r2SCAN+SOC gives Cu2Sb (space group P4/nmm) (r2SCAN structure) a specific Sharvin conductance, (001) plane of 0.540 ×10¹⁵ S/m², a specific Sharvin conductance, (100) plane of 0.670 ×10¹⁵ S/m², a specific Sharvin conductance, (110) plane of 0.658 ×10¹⁵ S/m², a specific Sharvin conductance, (101) plane of 0.628 ×10¹⁵ S/m² and a specific Sharvin conductance, (111) plane of 0.635 ×10¹⁵ S/m². DFT-PBEsol predicts that D022 Al3Hf (space group No. 139) (D0_22 structure) (remark: not checked against measurements) has a specific Sharvin conductance, (001) plane of 0.472 ×10¹⁵ S/m², a specific Sharvin conductance, (100) plane of 0.522 ×10¹⁵ S/m², a specific Sharvin conductance, (110) plane of 0.464 ×10¹⁵ S/m², a specific Sharvin conductance, (101) plane of 0.517 ×10¹⁵ S/m², a specific Sharvin conductance, (111) plane of 0.473 ×10¹⁵ S/m² and an average Sharvin conductance per unit area over all plane orientations of 0.494 ×10¹⁵ S/m². DFT (r2SCAN) gives WCoB (space group No. 62) (after r2SCAN structural relaxation, unit cell with b < a < c) a specific Sharvin conductance, (001) plane of 0.160 ×10¹⁵ S/m², a specific Sharvin conductance, (100) plane of 0.161 ×10¹⁵ S/m², a specific Sharvin conductance, (010) plane of 0.239 ×10¹⁵ S/m², a specific Sharvin conductance, (110) plane of 0.222 ×10¹⁵ S/m², a specific Sharvin conductance, (101) plane of 0.168 ×10¹⁵ S/m² and a specific Sharvin conductance, (011) plane of 0.234 ×10¹⁵ S/m². LAK gives fluorite-type PtAl2 (space group Fm-3m) (r2SCAN structure) a specific Sharvin conductance, (001) plane of 0.927 ×10¹⁵ S/m², a specific Sharvin conductance, (110) plane of 0.898 ×10¹⁵ S/m² and a specific Sharvin conductance, (111) plane of 0.926 ×10¹⁵ S/m². DFT (r2SCAN) gives CsCl-type MgRh (space group No. 221) (remark: not checked against measurements) a specific Sharvin conductance, (001) plane of 0.956 ×10¹⁵ S/m², a specific Sharvin conductance, (110) plane of 0.967 ×10¹⁵ S/m², a specific Sharvin conductance, (111) plane of 1.00 ×10¹⁵ S/m² and an average Sharvin conductance per unit area over all plane orientations of 0.971 ×10¹⁵ S/m². r2SCAN+SOC gives Hg (space group Im-3m) (r2SCAN structure) (remark: the lattice has imaginary phonons at 295 K in one or more functionals) a specific Sharvin conductance, (001) plane of 0.311 ×10¹⁵ S/m², a specific Sharvin conductance, (110) plane of 0.333 ×10¹⁵ S/m² and a specific Sharvin conductance, (111) plane of 0.337 ×10¹⁵ S/m². DFT-PBEsol gives YIr2Si2 (space group No. 139) (DFT-r2SCAN optimised crystal structure) a specific Sharvin conductance, (001) plane of 0.560 ×10¹⁵ S/m², a specific Sharvin conductance, (100) plane of 0.399 ×10¹⁵ S/m², a specific Sharvin conductance, (110) plane of 0.382 ×10¹⁵ S/m², a specific Sharvin conductance, (101) plane of 0.428 ×10¹⁵ S/m² and a specific Sharvin conductance, (111) plane of 0.409 ×10¹⁵ S/m². hybrid DFT (HSE06) predicts that Pd3Pb2As (space group No. 36) (r2SCAN-optimized geometry, lattice parameters a > b > c) has a specific Sharvin conductance, (001) plane of 0.312 ×10¹⁵ S/m², a specific Sharvin conductance, (100) plane of 0.264 ×10¹⁵ S/m², a specific Sharvin conductance, (010) plane of 0.308 ×10¹⁵ S/m², a specific Sharvin conductance, (110) plane of 0.314 ×10¹⁵ S/m², a specific Sharvin conductance, (101) plane of 0.302 ×10¹⁵ S/m² and a specific Sharvin conductance, (011) plane of 0.318 ×10¹⁵ S/m².